formula, method, remark, reaction energy with each species adsorbed separately [eV]
reaction NiCp(NO)* → Ni(Cp)* + NO* on Ni/Si-terminated NiSi(010) (axes b < a < c), optB88-vdW//rev-vdW-DF2, this method puts whole depositions too far uphill, -0.61